Computed values

According to HSE06, ZnY2GeN4 (Fmm2) has an onset of the high-absorption region (α ≥ 10/μm) of 3.681 eV, an optical reflectivity at a wavelength of 589 nm of 18.64 %, a real refractive index (589 nm) of 2.519, an optical constant k at λ = 589 nm of 0.000, a real refractive index (193 nm) of 2.238 and an optical constant k at λ = 193 nm of 1.754.
Experimentally, GaAgS2 (chalcopyrite, I-42d) has a refractive index of 2.32. At the r²SCAN level, GaAgS2 (I4/mcm) shows an onset of the high-absorption region (α ≥ 10/μm) of 2.831 eV, an optical reflectivity at a wavelength of 589 nm of 23.84 %, a real refractive index (193 nm) of 2.239 and an optical constant k at λ = 193 nm of 1.737.
At the r²SCAN level, BaSrCuSb (F-43m) shows an onset of the high-absorption region (α ≥ 10/μm) of 0.810 eV, an optical reflectivity at a wavelength of 589 nm of 38.86 %, a real refractive index (589 nm) of 3.266, an optical constant k at λ = 589 nm of 1.780, a real refractive index (193 nm) of 0.834 and an optical constant k at λ = 193 nm of 1.582.
According to r2SCANh, Ga3Al3PAs5 (R3) has an onset of the high-absorption region (α ≥ 10/μm) of 3.177 eV, an optical reflectivity at a wavelength of 589 nm of 28.04 %, a real refractive index (589 nm) of 3.250, an optical constant k at λ = 589 nm of 0.051, a real refractive index (193 nm) of 1.966 and an optical constant k at λ = 193 nm of 3.057.
According to HSE06, Sc2YLaO8 (Cm) has an onset of the high-absorption region (α ≥ 10/μm) of 5.687 eV, an optical reflectivity at a wavelength of 589 nm of 11.35 %, a real refractive index (589 nm) of 2.016, an optical constant k at λ = 589 nm of 0.000, a real refractive index (193 nm) of 2.602 and an optical constant k at λ = 193 nm of 0.464.
At the GGA-PBEsol level, AgK3H4 (Imm2) shows an onset of the high-absorption region (α ≥ 10/μm) of 2.802 eV, an optical reflectivity at a wavelength of 589 nm of 16.61 %, a real refractive index (589 nm) of 2.376, an optical constant k at λ = 589 nm of 0.016, a real refractive index (193 nm) of 1.141 and an optical constant k at λ = 193 nm of 0.904.
According to r²SCAN, Be4Si4SbNAs6 (P1) has an onset of the high-absorption region (α ≥ 10/μm) of 2.663 eV, an optical reflectivity at a wavelength of 589 nm of 32.63 %, a real refractive index (589 nm) of 3.651, an optical constant k at λ = 589 nm of 0.213, a real refractive index (193 nm) of 1.767 and an optical constant k at λ = 193 nm of 2.746.
When PbSe (Fm-3m) is measured, the refractive index is 4.54 (NaCl-type, at 6000 nm). According to r²SCAN, rock-salt PbSe (Fm-3m) has an onset of the high-absorption region (α ≥ 10/μm) of 1.688 eV, an optical reflectivity at a wavelength of 589 nm of 49.77 %, a real refractive index (589 nm) of 5.490, an optical constant k at λ = 589 nm of 1.264, a real refractive index (193 nm) of 0.816 and an optical constant k at λ = 193 nm of 1.408.